NaLaNiCuAs₂ (P3m1), 1 + 1 superlattice
functional: r2SCAN+rVV10
density of electronic states g(E) within roughly 0.4 eV on either side of the Fermi level: 0.526 states/eV per atom

Mg₂La₃Ga (Cmmm)
functional: DFT (r2SCAN)
density of electronic states g(E) within roughly 0.4 eV on either side of the Fermi level: 0.889 states/eV per atom